Within PET-OMat-S (machine-learned potential), InGaAlN3 [P3m1] (+1.5% biaxial strain in the (0001) plane) is found to have a volume of 13 Å³ per atom.
rhombohedral As₂MgPt [R3m] was studied in PET-OMat-S (machine-learned potential), where its elastic constant C11 equals 67.81 GPa, its elastic constant C12 equals 88.44 GPa, its elastic constant C13 equals 49.80 GPa, its elastic constant C33 equals 56.09 GPa and its elastic constant C44 equals -12.08 GPa.
Within PBEsol+D3(BJ), 3C-carborundum [F4̄3m] is found to have a calculated band gap of 1.2 eV. Experimentally, SiC (F-43m) has a band gap of 2.36 eV (3C, 300 K).
Sc3C2F [P-3m1] (P3m1 order with 17% unlike pairs) was studied in r²SCAN, where its volume equals 13 Å³ per atom.
A sheet of Ca2FeO3Cl (-2% biaxial strain in its plane) was studied in GGA-PBE, where its mean distance to the nearest neighbour equals 2.178 Å, its height between the outermost atoms equals 12.12 Å, its shortest distance from Fe to its first shell of neighbours equals 1.895 Å and its longest distance from Fe to its first shell of neighbours equals 1.953 Å.
Within GGA-PBE, monoclinic ordered Ge₀.₅Si₀.₅O₂ [P2₁] (+1.5% biaxial strain in the (001) plane) is found to have a hole mass (harmonic mean over directions) of 2.886 m_e.
Within SevenNet-0 (machine-learned potential), hexagonal ordered Si₀.₅Sn₀.₅ [P6₃/mmc] (remark: doubtful: it relaxed to a cell whose proportions differ from the given one's by over 8%) is found to have a volume of 23 Å³ per atom.
Within GGA-PBEsol, monoclinic B₄Fe₂NiPd [Pm] is found to have a density of states within about 0.2 eV of the Fermi level of 0.343 states/eV per atom, a spin polarisation near the Fermi level of -22.61 % and a largest spin moment on one atom of 0.465 μB.
Within CHGNet 0.3.0 (machine-learned potential), GdCuSb2 [P4/nmm] (-1.5% biaxial strain in the (100) plane, other dimensions held) is found to have an energy relative to the unstrained cell of 4.869 meV/atom and a mean in-plane stress, positive in tension of -2.298 GPa.
cubic Laves phase Co₂Nb was studied in LAK, where its density of states within about 0.2 eV of the Fermi level equals 1.435 states/eV per atom.
cubic RbI (rubidium iodide) [Pm3̄m] (on the lattice of CsI) was studied in GGA-PBE, where its hole mass (harmonic mean over directions) equals 1.114 m_e.
orthorhombic B₂CoMn [Pmn2₁] was studied in GGA-PBEsol, where its density of states within about 0.2 eV of the Fermi level equals 0.525 states/eV per atom, its spin polarisation near the Fermi level equals -45.73 % and its largest spin moment on one atom equals 1.613 μB.
Within MACE-MPA-0 (machine-learned potential), tetragonal CoMoSi₂Zr [I4̄m2] is found to have a formation energy of -0.5 eV per atom.
Within PBE+D3(BJ), hexagonal ReSSe [P6₃mc] is found to have a formation energy of -0.3 eV per atom.
Within GGA-PBEsol, monoclinic ordered Hf₀.₂₅Zr₀.₇₅O₂ [Pm] (-1.2% biaxial strain in the (001) plane) is found to have a longest distance from Zr to its first shell of neighbours of 2.216 Å and a strain normal to the (001) plane of 1.092 %.
orthorhombic GeO₄Ti [Cmmm] (on the lattice of SnGeO4) was studied in HSE, where its calculated smallest direct gap equals 2.147 eV.